In4PAsSb2 (space group P3m1), neutral Sb-on-As antisite, under -0.75% of biaxial strain in the (0001) plane (on the ordered crystal's own axes), 32-atom cell, from the pure elements / GGA-PBE (remark: doubtful: it includes the strain energy of another functional's geometry) / defect formation energy 0.5 eV